[HSE06 + spin-orbit coupling] BaCl2·2H2O in P21/c, hole transport (remark: The holes are so heavy that they may hop rather than move in bands, which the calculation assumes): Seebeck coefficient (1e+18 cm⁻³ doping, 900 K) = 824 uV/K, Seebeck coefficient (1e+19 cm⁻³ doping, 900 K) = 626 uV/K, Seebeck coefficient (1e+20 cm⁻³ doping, 900 K) = 428 uV/K, Seebeck coefficient (1e+21 cm⁻³ doping, 900 K) = 233 uV/K
[r2SCAN+rVV10] K2MgCl4 in I4/mmm: cell volume per atom = 27 Å³/atom
[r2SCAN meta-GGA] Y2Zr2N3 in C2/m: u_rms(N) along a at 298 K = 0.069 Å, √⟨u_b²⟩ of N at 298 K = 0.067 Å, N c-axis RMS displacement at 298 K = 0.067 Å
[r2SCAN+U and HSE06] GaCrSbO6 in P42nm: max. thickness-shear k² = 0.3 %, highest e_31,f under substrate clamping = 0.30 C/m², highest figure of merit for piezoelectric energy harvesting = 0.48 GPa
[r2SCAN meta-GGA] L12 ErPt3: Er-projected ⟨ω_ph⟩ = 128 cm^-1, Pt-projected ⟨ω_ph⟩ = 112 cm^-1
[HSE06 + spin-orbit coupling] SbO(AsO4) in P212121, n-type carriers: Seebeck coefficient (1e+18 cm⁻³ doping, 300 K) = -379 uV/K, Seebeck coefficient (1e+19 cm⁻³ doping, 300 K) = -191 uV/K, Seebeck coefficient (1e+20 cm⁻³ doping, 300 K) = -57 uV/K
[r2SCAN meta-GGA] Nd(ClO4)3 in P63/m (remark: without LO-TO splitting): highest optical phonon frequency at Γ = 1308 cm^-1
[r2SCAN meta-GGA] Li2CuW2O8 in P-1: ΔH_f = -2.1 eV/atom